r²SCAN run on CoCsO₂ (space group #63) finished: total magnetic moment per atom = 0.00 μ_B/atom
r²SCAN run on LiLaC4 (space group C2) finished: total magnetic moment per atom = 0.00 μ_B/atom
r²SCAN run on W2NiIr4Ga (space group I4/mmm) finished: total magnetic moment per atom = 0.00 μ_B/atom
r²SCAN run on TcCrLaSrO₆ (space group #146) finished: total magnetic moment per atom = 0.00 μ_B/atom
r²SCAN run on Ba₂AgO₃ (space group #71) finished: total magnetic moment per atom = 0.00 μ_B/atom
r²SCAN run on PdB (space group #194) finished: total magnetic moment per atom = 0.00 μ_B/atom
r²SCAN+rVV10 run on HgLi₂K₄S₄ (space group #139) finished: total magnetic moment per atom = 0.00 μ_B/atom
r²SCAN+U run on MnBePbO₄ (space group #62) finished: total magnetic moment per atom = 0.00 μ_B/atom